Calculated properties

r²SCAN+rVV10 on rescaled rev-vdW-DF2 geometries run on interstitial F in the subsurface of Si-terminated C54-TiSi2(111), axes a < b < c, 1.5 F atoms/nm², most stable site 2.15 to 4.3 Å deep (remark: the same calculation in rev-vdW-DF2 missed its lab check on pure metals; the clean surface is partly reconstructed; a host atom moved far off its site) finished: absorption energy of fluorine with respect to gaseous HF minus half a molecule of H2 (negative values are exothermic) = 1.77 eV, ΔE relative to on-surface F = 3.02 eV
RPBE//rev-vdW-DF2 run on CH* → C* + H* on W(110) finished: forward barrier E_a,fwd, referenced to the adsorbed reactant = 1.32 eV